compound	space group	system	functional	remark	(2-/0) level relative to the valence band maximum [eV]
alpha-quartz SiO2	P3_221	silicon vacancy	PBE0	the host may rearrange around v_Si(-2)	4.66